transition-state theory on rev-vdW-DF2//r2SCAN+rVV10 predicts that trimethylgallium adsorbed on amorphous SiO2 with 4.1 OH per nm² (1.45 nm² cell, gas at 10 Pa) (remark: not checked against measurements; one patch of a glass that a learned potential made; the slab has a lower form) has a log10 θ_mol,eq (fractional, non-reactive) at 250 °C of -9.2.